First-principles data

Crystal, Case, Theory, Remark, Result
aqueous oxidation of the Si-H bond of Si(OSiH3)3-H (a cluster model of silicon's native oxide) by peracetic acid, "3 additional explicit water molecules, 1 M etchant, stepwise oxidation", ωB97M-V/C-PCM//B3LYP-D4, this method missed its lab check, "G(reactant complex) − G(separated reactants) at 25 °C 35.2 kJ/mol; ΔG(separated reactants → intermediate adduct) at 25 °C 86.4 kJ/mol; Gibbs energy at 25 °C of the second activated complex (formation of H–O, scission of Si–H and O–O, transfer of hydrogen) taking the separated reactants as zero 121.6 kJ/mol; ΔG of the product complex vs. separated reactants (25 °C) -423.6 kJ/mol"
a single Ir adatom at a close-packed step of Cu(100), -, PBEsol, "the same calculation in r2SCAN+rVV10 missed its lab check on metal adatoms; the adatom is metastable, as it's lower once it enters or rearranges the surface", "E_ads at the step foot (vs. free atom, negative = bound) -6.417 eV"
gas-phase reaction Rh(acac)(cod) → Rh(cod) + acac, "acac: acetylacetonate, cod: 1,5-cyclooctadiene", a collision-limit estimate on CCSD(T)//PBE0-D3(BJ) with Lindemann falloff, not checked against measurements, log10 of the upper limit to the rate constant in s⁻¹ at 300 °C in 100 Pa of N₂ -17.9
"adsorbed F₂ on alpha-cristobalite SiO₂(101), 4.9 single SiOH/nm²", "adsorbed as the whole molecule, 0.61 per square nanometre", r2SCAN+rVV10, "this method missed its lab check; at best metastable, as a reacted form is lower in r2SCAN+rVV10", adsorption energy (negative if bound) -0.20 eV
one As atom filling a single Si vacancy 4.9 Å beneath the Ni/Si-terminated (111) facet of NiSi, b < a < c setting, rev-vdW-DF2, -, height of As relative to the top atomic plane of the clean surface -4.91 Å; off-center displacement of As 0.03 Å; nearest-neighbor As–Ni distance 2.32 Å; nearest-neighbor As–Si distance 2.74 Å; q_Bader(As) -0.05 e; maximum atomic displacement d_max in the host 0.07 Å
"antipolar orthorhombic (Pbca) ZrO₂ doped with 3.12 cat.% Ca, charge-compensated by oxygen vacancies on 1.56% of the O sites", "Zr₃₁CaO₆₃ SQS supercell, one configuration, matched to the polar phase's (111) plane at +1% biaxial strain, own lowest-energy orientation", r2SCAN, not checked against measurements, shortest axis of the pseudocubic unit cell 5.084 Å; middle pseudocubic lattice parameter 5.136 Å; length of the longest pseudocubic cell edge 5.304 Å
elementary step W(C₂H₅)F₃* + * → W(C₂H₅)F₂* + F* on W(110), -, harmonic transition-state theory on rev-vdW-DF2, this method missed its lab check on barriers, log10 of the rate constant of the forward reaction in s⁻¹ at 200 °C 5.6; log10 of the rate constant of the forward reaction in s⁻¹ at 300 °C 6.9; log10 of the rate constant of the forward reaction in s⁻¹ at 400 °C 7.9; log10 of the reverse reaction rate per site in s⁻¹ at unit coverages and 300 °C 4.9
gas-phase dissociative electron attachment e⁻ + PdH(acac) → PdH + acac⁻, acac: acetylacetonato, B2GP-PLYP-D3(BJ)//ωB97X-D3(BJ), not checked against measurements, minimum energy thermochemically required for the reaction at 0 K -0.10 eV